Computed values

cubic Ag(100) deposited on tetragonal AgIn5Se8(001) | r2SCAN+rVV10 (remark: this method failed a lab check: work of separation) | interfacial work of separation 0.816 J m⁻²
trigonal La2O3(0001) deposited on TiO2(101) (I4_1/amd) | r2SCAN+rVV10 | interfacial work of separation 1.61 J m⁻² | minimum interfacial distance 1.84 Å | interfacial dipole -1.42 eV
rhombohedral Ni3Se2(10-11) deposited on orthorhombic RuSb2(101) | r2SCAN+rVV10 | minimum interfacial distance 2.45 Å | interfacial dipole 0.0184 eV
Sc on AlGaSb2(001) | r2SCAN with HSE06 band edges (remark: this method failed a lab check: a barrier's change between two contacts on one III–V crystal; this method failed a lab check: a barrier's change between two nitrides or other such compounds on Si or Ge) | Schottky barrier height for electrons 0.103 eV | Schottky barrier height for holes 0.745 eV